{"formula": "TiGe", "sg": "Pnma", "xc": "DFT-r2SCAN", "absorption cross section per unit volume of a small sphere in water from 400 to 700 nm [μm²/μm³]": 15, "absorption cross section per unit volume of a small sphere in water from 700 to 1350 nm [μm²/μm³]": 5.4}
{"formula": "lithium bismuth plutonium sulfide Li2BiPuS4", "sg": "P2/m", "xc": "DFT-r2SCAN", "electric field gradient Vzz at Bi [×10²¹ V/m²]": 3.21, "asymmetry parameter of the electric field gradient at Bi": 0.08, "Bi NQCC (absolute value) [MHz]": 32.8, "Bi NQR frequency ν_NQR (highest line) [MHz]": 5.46}